Simulation summary

compound, space group, system, functional, result
rhombohedral Ce2SiBr2, "R-3m, No. 166", -, DFT-HSE06, theoretical band-gap energy 0.70 eV
tetragonal Mg2PdAg, "P4/mmm, No. 123", H at an interstitial site (H_i), DFT-r2SCAN, interstitial hydrogen binding energy -0.11 eV; relaxation volume Ω_rel of an interstitial hydrogen atom 3.9 Å3; net spin moment change of the simulation cell after inserting one hydrogen atom 0.00 Bohr magnetons
triclinic Li24FeNb7O28, "P1, No. 1", -, DFT-HSE06, theoretical band-gap energy 1.46 eV
monoclinic Co3O2F4, "P21/c, No. 14", -, r2SCAN+rVV10, formation energy per atom -1.89 eV/atom